Calculated properties

Task: estimate the r2SCAN + Boltzmann transport with a constant mean free path result for Lu3Ru [Pnma] (r2SCAN cell and atomic positions, with b > a > c) (remark: this method missed its lab check; the bands' parts of the mean Hall coefficient nearly cancel, so unequal scattering could change even its sign).
Answer: ordinary weak-field Hall coefficient at 295 K (negative if electron-like) (field along a) -7.66 ×10⁻¹⁰ m³/C, ordinary weak-field Hall coefficient at 295 K (negative if electron-like) (field along b) -14.0 ×10⁻¹⁰ m³/C, ordinary weak-field Hall coefficient at 295 K (negative if electron-like) (field along c) -0.612 ×10⁻¹⁰ m³/C and ordinary weak-field Hall coefficient at 295 K (negative if electron-like) (averaged over directions) -7.42 ×10⁻¹⁰ m³/C

Q: What does DFT-r2SCAN give for N on S's site in 2H-MoS2 [P63/mmc] (2H polytype, at the measured lattice, charge 0, C3v symmetry, local vibrational mode: the highest of 3)?
A: The isotope shift of the harmonic wavenumber (¹⁵N in place of ¹⁴N at the defect's N) is -17.4 cm-1.

Q: What does ωB97M-V//r2SCAN+rVV10 give for the reaction Hf-N-H* + AlMe3 → Hf-N-AlMe2* + CH4 (next cycle's ligand exchange; following N-H* + HfCl4 → N-HfCl3* + HCl and then N-HfCl3* + NH3 → N-HfCl2(NH2)* + HCl and then N-HfCl2(NH2)* + NH3 → N-HfCl(NH2)2* + HCl and then N-HfCl(NH2)2* + NH3 → N-Hf(NH2)3* + HCl; the grafted Hf is bonded to one N and two NH2 of the surface) on beta-Si3N4 (0001) surface, 6.0 NH2/nm² + 6.0 NH/nm² (1.50 nm² supercell) (remark: r2SCAN+rVV10 missed its lab check on barriers)?
A: The activation barrier (from the adsorbed state) is 1.42 eV, the transition-state energy (relative to the separated reactants) is -0.51 eV and the reverse barrier (from the adsorbed products) is 1.98 eV.

Task: estimate the r2SCAN+rVV10 result for a free-standing (0001) film of 2 cation layers cut from hexagonal (P-3m1) La2O3 (indices based on a 3.9 × 3.9 × 6.1 Å unit cell, bare surfaces) (remark: not checked against measurements).
Answer: surface stress along the cell's 3.93 Å edge (positive if tensile) 2.96 N/m, surface stress perpendicular to the cell's 3.93 Å edge (positive if tensile) 2.96 N/m and magnitude of the shear surface stress along the cell's 3.93 Å edge 0.00 N/m

Q: What does r2SCAN+rVV10 give for atomic F adsorbed on α-cristobalite SiO2(101) with 2.4 OSiMe3 and 2.4 OH per nm² (coverage of 0.61 nm⁻²) (remark: distant slab atoms move, so it may depend on the cell's size; one of several forms of this termination; at best metastable, as a reacted form is lower in r2SCAN+rVV10)?
A: The deformation energy of the surface is 3.49 eV, the interaction energy of the deformed adsorbate and surface is -4.82 eV, the nonlocal dispersion term of the adsorption energy is -0.10 eV, the zero-point energy change on adsorption is 0.07 eV and the highest harmonic wavenumber of the adsorbate is 676 cm-1.

Q: What does PBEsol on r2SCAN geometries give for interstitial O (3.2 Å into the electrode from the electrode's outer plane; nearest its centre are O at 0.0 Å, Ti at 1.9 Å and Ti at 1.9 Å) in a stack of TiN(001)/a-Al2O3/TiN(001) stack with 5.2 extra O atoms per nm² (remark: atoms' shifts narrowly missed their lab check; one small model of the interface; the stack has a lower, rebuilt form)?
A: The initial-state Ti 2p binding-energy shift caused by the defect (mean over 2 atoms 1.9 Å from the defect's centre, the 3rd highest in value of 3 sorts there) is 0.14 eV, the initial-state Ti 2p binding-energy shift caused by the defect (one atom 1.9 Å from the defect's centre, the 2nd highest in value of 3 sorts there) is 0.20 eV, the initial-state Ti 2p binding-energy shift caused by the defect (one atom 1.9 Å from the defect's centre, the highest in value of 3 sorts there) is 0.27 eV, the initial-state N 1s binding-energy shift caused by the defect (one atom 2.1 Å from the defect's centre) is -0.45 eV, the initial-state N 1s binding-energy shift caused by the defect (mean over 2 atoms 2.2 Å from the defect's centre, the lower in value of 2 sorts there) is -0.41 eV and the initial-state N 1s binding-energy shift caused by the defect (one atom 2.2 Å from the defect's centre, the higher in value of 2 sorts there) is -0.35 eV.

Q: What does DFT-r2SCAN give for an ordered alloy with indium at a site fraction x = 1/8 on the aluminum sublattice of AlN [P63mc] (wurtzite, charge-neutral Al7InN8 supercell, space group P3m1, uniaxial tension along [0001], other stress components relaxed)?
A: The transverse strain (perpendicular to the load and to [2-1-10], at 14% tensile strain) is -1.5 % and the transverse strain (perpendicular to the load and to [2-1-10], at 15% tensile strain) is -1.5 %.

Q: What does DD-PBE0 on HSE06 geometries give for a substitutional cobalt atom (Co_Si) in c-Si (charge -2, spin 3/2, about Td symmetry, nucleus: Si with 1 Co at 2.31 Å and 3 Si at 2.34 to 2.35 Å, 2.31 Å from the atom with the most spin, mean of 4 alike) (remark: sensitive to the k-mesh; rough, as it's sensitive to the k-mesh; the isotropic part lacks core polarization)?
A: The isotropic ²⁹Si hyperfine coupling a is -11.0 MHz and the axial ²⁹Si hyperfine coupling b (A∥ = a + 2b) is -2.84 MHz.

Q: What does ωB97X-D3(BJ) give for the gas-phase formation of Nb(CH3)2Cl3 and CH4 from Nb(CH3)3Cl2 and HCl by protonolysis?
A: The activation entropy at 298 K and 1 bar (from separated reactants, singlet path) is -150.8 J/(mol K) and the zero-point contribution to the activation enthalpy (from separated reactants, singlet path) is 3.7 kJ/mol.

Task: estimate the DFT-r2SCAN result for an O vacancy near the interface of SiO2 on Si0.5Ge0.5(001) strained to Si (2.1 Å into the amorphous SiO2 from interface 2, at a site bonded to 2 Si, Fermi level at the VBM of Si0.5Ge0.5, against O2 molecules) (remark: one site in one model; the defect moves or rebonds away from this site; not checked against measurements).
Answer: formation energy (charge +2) 8.85 eV and formation energy (charge +1) 7.85 eV

Q: What does RPBE//rev-vdW-DF2 give for the reaction Ti(N(CH3)2)* + H* → Ti* + HN(CH3)2* on N/Ti-terminated TiN(100) (remark: the saddle is only one stage's, and another may be higher; DFT didn't follow the whole path)?
A: The activation barrier from the separately adsorbed reactants is 0.91 eV.

Task: estimate the PBE0-D3(BJ)//ωB97X-D3(BJ) result for the gas-phase dissociative electron attachment e⁻ + Te(NH2)(NEtMe) → Te(NEtMe) + NH2⁻ (remark: not checked against measurements).
Answer: thermochemical threshold energy at 0 K 1.59 eV

Task: estimate the DFT-r2SCAN result for an O atom (bonded to 2 Ga and 1 Zn; 2.88 Å from the defect) at an O vacancy holding two H (charge 0; as two H on metals; the missing O was bonded to 1 In and 2 Ga; nearest metals Ga at 1.6 Å, In at 2.2 Å, Ga at 2.5 Å, Zn at 2.9 Å and Ga at 3.6 Å) in underdense amorphous InGaZnO4 of density 5.53 g/cm³ (remark: not checked against measurements; a learned potential made the glass; with the core hole its sign may differ).
Answer: initial-state O 1s binding-energy shift (relative to its element's mean in the defect-free film) 0.27 eV and initial-state O 1s binding-energy shift (relative to the same atom without the defect) -0.04 eV

Q: What does DFT-r2SCAN give for Al2O3 [R-3c] (corundum prototype, [2-1-10] tensile test, uniaxial stress state)?
A: The volume change (at 1% tensile strain) is 0.5 %, the volume change (at 2.5% tensile strain) is 1.4 %, the volume change (at 5% tensile strain) is 3.0 %, the volume change (at 7.5% tensile strain) is 4.6 %, the volume change (at 10% tensile strain) is 6.3 % and the volume change (at 12.5% tensile strain) is 8.0 %.

Q: What does r2SCAN-D4//PBE0-D3(BJ) give for the gas-phase reaction MgCp(OEt) → MgCp + OEt (remark: not checked against measurements)?
A: The bond dissociation enthalpy at 298 K is 367.8 kJ/mol.

Task: estimate the r2SCAN-D4//ωB97X-D3(BJ) result for the gas-phase dissociative electron attachment e⁻ + GaMe(SH) → Ga(SH)⁻ + CH3 (remark: not checked against measurements).
Answer: thermochemical threshold energy at 0 K 0.75 eV